Simulation summary

## HfZrN2 (#187), under uniaxial strain of +1% in the [1-100] direction
LAK results
average DOS within approximately ±0.2 eV of the Fermi level: 0.253 states/eV per atom
strain energy per atom: 1.588 meV atom⁻¹
uniaxial stress (+ tensile, − compressive): 4.394 GPa

## Ho2Co5B4 (#12)
DFT (PBE) results
average volume per atom: 11.6 Å³/atom

## YIn3Ga2N6 (#156)
DFT (PBEsol) results
reciprocal of the direction-averaged inverse hole effective mass: 1.217 m₀

## SnGeS4, sheet, uniaxially strained in-plane by -1%, normal to a shortest lattice vector
WC results
calculated electronic band gap: 0.97 eV

## tin dioxide (SnO2) (#60), lattice parameters set to TiO2 values
rigid-ion Morse (force field) results
min. optical phonon freq. at Γ (imag. as negative): 166.9 cm^-1

## ScVAs2Cl2 (#6)
DFT (PBE) results
remark: doubtful: it includes the strain energy of another functional's geometry
formation energy per atom: -0.88 eV atom⁻¹

## ScAlO3 (R-3c), at 10 GPa
DFT (LDA) results
calculated electronic band gap: 4.04 eV

## Ni3Cu3Sn2 (Pm)
DFT (PBEsol) results
shortest bond length from Sn to its first coordination sphere: 2.616 angstrom
d_max from Sn to its first coordination shell: 2.733 angstrom